Simulation summary

We ran rigid-ion Morse (force field) on lime (CaO) (+2.4% uniaxial strain along [110]) and found that its energy relative to the unstrained cell is 3.332 meV/atom and its uniaxial stress, positive in tension is 3.276 GPa.
When orthorhombic Nb2MoO8 (Cmm2, no. 35) (+1% biaxial strain in the (001) plane) is calculated with PET-OMAD-S (machine-learned potential), the energy relative to the unstrained cell is 3.614 meV/atom and the mean in-plane stress, positive in tension is 4.169 GPa.
When monoclinic Rb2Ag2HfTe4 (C2/m, no. 12) (+2% biaxial strain in the (001) plane) is calculated with r2SCAN, the energy relative to the unstrained cell is 5.056 meV/atom and the mean in-plane stress, positive in tension is 1.251 GPa.
When an isolated sheet of TaSSe (+1% uniaxial strain along a shortest lattice vector) is calculated with PET-OMat-S (machine-learned potential), the energy relative to the unstrained cell is 0.622 meV/atom and the uniaxial stress, positive in tension is 0.643 N/m.
When Ni3Au4 (I4/mmm) (+2.4% uniaxial strain along [100]) is calculated with PET-OMat-S (machine-learned potential), the energy relative to the unstrained cell is 0.825 meV/atom and the uniaxial stress, positive in tension is 0.643 GPa.
We ran SevenNet-0 (machine-learned potential) on hexagonal Nb3AlN2 (P6_3/mmc, no. 194) (-3% biaxial strain in the (0001) plane, other dimensions held) and found that its energy relative to the unstrained cell is 28.85 meV/atom and its mean in-plane stress, positive in tension is -12.24 GPa.
We ran r2SCAN+D4+SOC on hexagonal Fr2ZnCdAs2 (P-6m2, no. 187) (+1.5% biaxial strain in the (0001) plane, other dimensions held) and found that its energy relative to the unstrained cell is 4.638 meV/atom and its mean in-plane stress, positive in tension is 1.415 GPa.
We ran r2SCAN on monoclinic ordered Cd0.8Hg0.2O (C2/m, no. 12) (+2.4% biaxial strain in the (001) plane) and found that its energy relative to the unstrained cell is 7.593 meV/atom and its mean in-plane stress, positive in tension is 3.727 GPa.